Cd$_{2}$MgTe$_{3}$ [P3m1] was studied in PBEsol, where its cell volume per atom equals 33.9 A^3/atom. AgLiF$_{4}$ [P2$_{1}$/c] (ε_[100] = +1.5%, uniaxial) was studied in r2SCAN (remark: doubtful), where its m$_{e}$* equals 3.55 m0. Ca2ZrRuO6 [Fm-3m] was studied in SevenNet-0 (machine-learned potential), where its cell volume per atom equals 13.2 A^3/atom. Fe$_{10}$V$_{2}$Gd [Immm] was studied in PBE+U, where its cell volume per atom equals 13.0 A^3/atom. Within PBEsol, Zr$_{2}$SrBaO$_{6}$ [Pmm2] (ε_[001] = +1.5%, uniaxial) is found to have a cell parameter a of 4.137 angstrom, a unit-cell edge length b of 8.268 angstrom, a c of 4.236 angstrom, a mass density of 5.769 g/cm^3, an average nearest-neighbor distance ⟨d$_{NN}$⟩ of 2.196 angstrom and a shortest O–neighbor distance in the first coordination shell of 2.034 angstrom. AlTiBi$_{2}$O$_{6}$ [I4/m] (at a pressure of 6 GPa) was studied in rSCAN (remark: doubtful), where its electronic density of states near the Fermi level (within about 0.2 eV) equals 0.331 states/eV per atom. Mo$_{4}$Nb$_{2}$WNi [P4/mmm] (+0.5% biaxial strain parallel to (001)) was studied in PBE (remark: doubtful), where its strain energy E$_{s}$ equals 0.984 meV/atom. AuKBrI [R3m] (at a pressure of 1.5 GPa) was studied in GLLB-SC (remark: doubtful), where its hole effective mass m$_{h}$* harmonically averaged over directions equals 0.246 m0.